PET-OMat-S (machine-learned potential) run on InTa2Se2S2 [Cc], ordered Cc structure with 71% unlike-atom pairs finished: volume = 24.5 Å³/atom
SCAN run on Cs3PSeS2 [Cm], ordered Cm structure with 67% unlike-atom pairs finished: theoretical band gap = 2.56 eV
rev-vdW-DF2 run on AlGa3Te3Se [Cm], +0.5% biaxial strain in the (001) plane finished: energy relative to the unstrained cell = 0.324 meV/atom, mean in-plane stress, positive in tension = 0.421 GPa
r²SCAN run on Y-Pd-In compound Y2Pd6In [P-3m1] finished: formation energy = -0.77 eV/atom
GGA-PBEsol run on Cd4ZnSTe4 [R3m] (remark: without LO-TO splitting) finished: highest zone-center phonon = 268 cm-1
MS1 run on SnGe3Si6 [I-4m2] finished: theoretical band gap = 0.76 eV
r²SCAN run on Na2IrF6 [P-31m], at 15 GPa (remark: doubtful: the run may have ended in a false, metastable or unconverged electronic or spin state) finished: lattice constant a = 5.249 Å, lattice constant c = 4.099 Å, density = 5.979 g/cm³, change in volume = -17.63 %
GGA-PBEsol run on Sn4Sc8TeSe3 [R-3m] (remark: without LO-TO splitting) finished: highest zone-center phonon = 265 cm-1
MS2 run on TlAgCdS2 [P2/c] finished: theoretical smallest direct gap = 1.992 eV
rev-vdW-DF2 run on Nb3TiSSe7 [P3m1] (remark: doubtful: it includes the strain energy of another functional's geometry) finished: formation energy = -0.94 eV/atom
GW (G₀W₀@HSE06) run on Pb2Al2O5 [Immm] finished: theoretical smallest direct gap = 4.010 eV
MACE-MPA-0 (machine-learned potential) run on BaSbAsO6 [P312] finished: lowest optical phonon at the zone centre (negative if imaginary) = 88.46 cm⁻¹
LDA (VWN) run on Pd-Cu compound Pd7Cu [I4/mmm], at the lattice parameters of Ag7Cu finished: density of states within about 0.2 eV of the Fermi level = 1.806 states/eV per atom
SCAN run on Mg-Ir-Sn compound MgIrSn2 [Cmcm] finished: theoretical band gap = 0.00 eV
evGW@r2SCAN run on Ge2Sb4SeTe7 [Pm], strained +3.38% in shear between [010] and [001] (remark: doubtful) finished: theoretical smallest direct gap = 0.420 eV
GGA-PBEsol run on iridium copper oxide (IrCuO4) [I41md] finished: density of states within about 0.4 eV of the Fermi level = 0.597 states/eV per atom, shear modulus (Hill average) = 64.22 GPa, Young's modulus (Hill average) = 175.0 GPa, elastic constant C11 = 410.6 GPa, elastic constant C12 = 63.69 GPa, elastic constant C13 = 151.9 GPa
MACE-MPA-0+D3(BJ) (machine-learned potential) run on magnesium cadmium tin oxide (Mg2CdSn3O6) [Cm] finished: formation energy = -1.78 eV/atom
PBEsol+DMFT run on NbWSe5 [P21/m] finished: largest lasting moment of a d shell in the paramagnet = 0.107 μB, largest instantaneous moment of a d shell = 1.683 μB, mass enhancement of the quasiparticles = 1.074
MACE-MPA-0 (machine-learned potential) run on barium tantalum oxide (Ba3TaO6) [C2/m] finished: shear modulus (Hill average) = 22.47 GPa, Young's modulus (Hill average) = 61.19 GPa, Poisson's ratio (Hill average) = 0.362, longitudinal speed of sound in a polycrystal = 4.050 km/s, transverse speed of sound in a polycrystal = 1.886 km/s, elastic Debye temperature = 240.8 K
HSE run on sodium gold hafnium telluride (NaAu3HfTe4) [P-43m], biaxially strained by +3.6% in the (001) plane, cell otherwise fixed finished: mean distance to the nearest neighbour = 2.809 Å, shortest distance from Te to its first shell of neighbours = 2.729 Å, longest distance from Te to its first shell of neighbours = 3.081 Å
DFT-LDA run on PbAs2S4 [R-3m] finished: bulk modulus = 56 GPa
GGA-PBEsol run on LaCrC2 [Amm2], at 2 GPa finished: volume = 13.9 Å³/atom
PBEsol+SOC run on tetragonal CuSrO2, -1.5% axial strain in the [001] direction finished: density of states within about 0.2 eV of the Fermi level = 0.184 states/eV per atom, mean Fermi velocity = 6.594 10⁵ m/s
r²SCAN run on Zr4NO [Pmmm] finished: volume = 16.1 Å³/atom
r²SCAN run on Cu2Ag2EuBaGe4 [C222] finished: density of states within about 0.2 eV of the Fermi level = 0.547 states/eV per atom, spin polarisation near the Fermi level = 39.48 %, shear modulus (Hill average) = 39.05 GPa, Young's modulus (Hill average) = 99.67 GPa, largest spin moment on one atom = 6.830 μB, Poisson's ratio (Hill average) = 0.276
GGA-PBEsol run on NiMo [Pm-3m] finished: density of states within about 0.2 eV of the Fermi level = 1.563 states/eV per atom, mean Fermi velocity = 3.342 10⁵ m/s
DFT-LDA run on MgSn2Se2Te [Fmm2] finished: theoretical smallest direct gap = 0.326 eV
r2SCAN+D3(BJ) run on MoWAs2Br2 [P3m1], +1% (0001) biaxial strain finished: hole mass (harmonic mean over directions) = 7.768 m_e
PBEsol+DMFT run on vanadium tin platinum selenide (VSn2PtSe8) [P3m1], -1.6% axial strain in the [0001] direction finished: theoretical band gap = 0.00 eV
HSE run on ilmenite CdSnO3 [R-3], -1% uniaxial strain along [11-20] finished: volume = 13.0 Å³/atom
evGW@r2SCAN run on C14H16Cl2N2O6 [P-1], at 0.5 GPa finished: theoretical smallest direct gap = 4.720 eV
GGA-PBEsol run on iron tungsten silicide (Fe5WSi4) [P4/mmm] finished: lowest optical phonon at the zone centre (negative if imaginary) = 80.04 cm⁻¹